{"formula": "intermetallic WMo₆", "sg": "I4/mmm", "xc": "r2SCAN", "W 5d electron count per atom (filled states)": 4.8, "occupied W 5d band centre relative to E_F [eV]": -3.13, "Mo 4d electron count per atom (filled states)": 5.2, "occupied Mo 4d band centre relative to E_F [eV]": -3.00}
{"formula": "intermetallic CeCuSn", "sg": "P6₃mc", "xc": "r2SCAN", "mean atoms-in-molecules (AIM) basin volume for Ce [Å^3]": 22.2, "mean atoms-in-molecules (AIM) basin volume for Cu [Å^3]": 19.1, "mean atoms-in-molecules (AIM) basin volume for Sn [Å^3]": 29.8}
{"formula": "rubidium magnesium cadmium fluoride (Rb₂MgCdF₆)", "sg": "Fm3̄m", "xc": "r2SCAN", "rigidity modulus [GPa]": 36.4, "Young's modulus of elasticity [GPa]": 93.3, "transverse contraction ratio": 0.28, "theoretical density [g/cm³]": 4.65, "bulk modulus (K) [GPa]": 71.1, "A^U": 0.15}
{"formula": "intermetallic LaCu₂Al₄", "sg": "Pnma", "xc": "r2SCAN", "Al 3p electron count per atom (filled states)": 2.3, "occupied Al 3p band centre relative to E_F [eV]": -3.48}
{"formula": "Y₃Te₂Se", "sg": "C2/m", "xc": "r2SCAN+rVV10", "electronic DOS at the Fermi energy [per eV per atom]": 0.38}
{"formula": "titanium cobalt aluminum silicide (Ti₃CoAl₃Si₂)", "sg": "P6̄2m", "xc": "r2SCAN", "local magnetic moment on Ti [μ_B]": 0.45, "local magnetic moment on Co [μ_B]": 0.60, "local magnetic moment on Si [μ_B]": -0.03}
{"formula": "indium hafnium fluoride (InHfF₅)", "sg": "P2₁/c", "xc": "r2SCAN", "effective electron mass in the b direction [m_e]": 0.73, "m_e* (3° from [001]) [m_e]": 3.8, "electron eff. mass (3° off the (100) normal) [m_e]": 16}
{"formula": "BaRuO₄Cl", "sg": "P1̄", "xc": "HSE06", "calculated min. direct gap [eV]": 1.62}